We ran DFT (PBEsol) on an individual Ag atom on the (100) surface of Pt (remark: the same calculation in r2SCAN+rVV10 missed its lab check on barriers) and found that its hopping diffusion barrier in the easiest direction is 0.597 eV and its barrier for exchange with a surface atom is 1.011 eV.